{"compound": "aluminium trichloride", "space_group": "C2/m", "system": "freestanding sheet, 5-layer-thick film", "method": "PBE0@PBE", "calculated smallest direct gap [eV]": 7.481}
{"compound": "InGaPAs", "space_group": "Pmn2₁", "method": "SevenNet-0 (machine-learned potential)", "volume [Å³ per atom]": 25}
{"compound": "Li-La-Bi compound LiLaBi₂", "space_group": "P4/nmm", "system": "(100) face, thickness t = 6.8 Å", "method": "GGA-PBEsol", "work function [eV]": 3.1}
{"compound": "cadmium magnesium zinc oxide (CdMg₂ZnO₄)", "space_group": "Pm", "method": "GGA-PBEsol", "mean electronic relative permittivity": 4.057, "long-wavelength refractive index (mean over directions)": 2.014}